Compound	Symmetry	lab value	Functional	Remark	K/μ	P-wave velocity V_P [km s⁻¹]	Transverse sound velocity [km s⁻¹]	Average elastic wave velocity v_m [km s⁻¹]	T_D [K]	Minimum lattice thermal conductivity κ_min [W/(m·K)]
Sc3GaO6	R-3	-	r2SCAN meta-GGA	-	2.21	8.32	4.42	4.94	654	1.9
Mg₂Ir₂B	#71	-	r2SCAN meta-GGA	metallic, and in good metals electrons carry most of the heat	2.83	4.63	2.27	2.55	312	0.86
Cu₂AsSe₂S	#36	-	r2SCAN meta-GGA	metallic, and in good metals electrons carry most of the heat	3.77	3.77	1.67	1.88	200	0.50
PrZnGa	#194	-	r2SCAN meta-GGA	metallic, and in good metals electrons carry most of the heat	1.34	4.56	2.79	3.08	325	0.71
Mg(VO)2(PO4)2	P21/c	-	r²SCAN+U	-	1.74	7.38	4.21	4.68	619	1.7
NiP₂O₇	#148	-	r²SCAN+U	-	1.39	7.32	4.44	4.90	645	1.8
CaScCu2	P4/mmm	-	r2SCAN meta-GGA	metallic, and in good metals electrons carry most of the heat	2.18	4.58	2.44	2.73	302	0.73
Ni₃AuN	#221	-	r2SCAN meta-GGA	metallic, and in good metals electrons carry most of the heat	3.15	5.21	2.46	2.77	371	1.1
Mg₄Ni₂In₃	#12	-	r2SCAN meta-GGA	metallic, and in good metals electrons carry most of the heat	2.00	4.47	2.45	2.73	304	0.73
Na₂YbCdSb₂	#26	-	r²SCAN+rVV10	-	1.86	3.23	1.80	2.01	199	0.42
triclinic BiNiO₃	-	-	r²SCAN+U	-	1.90	4.92	2.74	3.05	399	1.1
ScRu₃Ga₂	#164	-	r2SCAN meta-GGA	metallic, and in good metals electrons carry most of the heat	2.28	5.77	3.04	3.40	416	1.1
PrP3O9·3H2O	P-6	-	r2SCAN meta-GGA	-	1.95	4.97	2.74	3.05	412	1.2
Zr₃NbAl₈	#160	-	r2SCAN meta-GGA	metallic, and in good metals electrons carry most of the heat	1.28	7.45	4.61	5.08	587	1.4
Mn₂SnO₄	#74	Mn2SnO4 (spinel, Fd-3m): longitudinal speed of sound = 5.99 km/s (polycrystal), transverse speed of sound = 3.1 km/s (polycrystal)	r²SCAN+U	-	2.75	6.22	3.08	3.46	442	1.3
Ba12P5N2	C2/m	-	r²SCAN+rVV10	-	3.47	3.15	1.44	1.62	145	0.30